Simulation summary

KHg2 intermetallic [Imma, no. 74], (110)-oriented surface, d_slab = 6.5 Å by r²SCAN (remark: doubtful) -> density of states within about 0.2 eV of the Fermi level 0.545 states/eV per atom
CdAl2SO3 [R-3m] by r²SCAN -> density 4.734 g/cm³, mean distance to the nearest neighbour 2.054 Å, lattice constant a 6.259 Å, lattice constant c 15.29 Å, mean distance from O to its 4 nearest neighbours 2.050 Å, mean distance from S to its 4 nearest neighbours 2.295 Å
rock salt PbSe(001) slab [Fm-3m, no. 225], d_slab = 6.2 Å by LDA -> ionization potential 4.52 eV
SnSSe [C2/m, no. 12], sheet, 3 monolayers by LAK -> electron affinity 5.12 eV
gallium sulfide GaS [P-6m2, no. 187], sheet, 2 monolayers by HSE06@PBE -> electron affinity 3.56 eV
yttrium scandium nitride YSc2N3 [I4/mmm, no. 139] by PET-OMAD-S (machine-learned potential) -> lowest optical phonon at the zone centre (negative if imaginary) 166.8 cm⁻¹
tantalum niobium carbide Ta3NbC4 [P-6m2, no. 187], V_Nb (q = 0), 32-atom simulation cell by MS2 -> density of states within about 0.4 eV of the Fermi level 0.299 states/eV per atom
Mo4Se7Te [Pm, no. 6] by PBE+D3(BJ) -> lattice constant a 5.719 Å, lattice constant b 3.305 Å, lattice constant c 12.89 Å
magnesium zinc sulfide Mg2Zn3S5 [Cm, no. 8], Mg_Zn (q = 0) (site 3 of 3), 30-atom simulation cell by r²SCAN -> mean outward shift of the defect site's first shell of neighbours 0.079 Å, largest shift of a host atom 0.083 Å
R-Nb2O5 by GGA-PBE -> formation energy -2.70 eV per atom [expt.: Nb2O5 (monoclinic): formation enthalpy -1897 kJ/mol (298 K)]
PbSn2O3 [P21/m], (010) surface, 7.9 Å film by PBE+D3(BJ) (remark: doubtful: it includes the strain energy of another functional's geometry) -> surface energy 0.56 J/m²
cubic Li3Sb(110) slab, d_slab = 4.6 Å by GGA-PBE (remark: doubtful: it includes the strain energy of another functional's geometry) -> surface energy 0.51 J/m²